Simulation summary

With r²SCAN+rVV10, we obtain for CaSiI4 (P21/m) a vertical energy spacing from the valence band edge to the next band below of 0.26 eV, a minimum interband spacing to the next-higher band over near-edge electron states of 0.19 eV, a minimum VB1–VB2 splitting over states near the VBM of 0.04 eV, a lightest in-plane electron effective mass of 0.23 m0 and a conduction-band effective mass ratio in the layer plane (heaviest to lightest direction) of 212.8.
With r²SCAN, we obtain for Ac2ZnO4 (I4/mmm) a vertical energy spacing from the valence band edge to the next band below of 2.04 eV, a minimum interband spacing to the next-higher band over near-edge electron states of 1.43 eV and a minimum VB1–VB2 splitting over states near the VBM of 1.60 eV.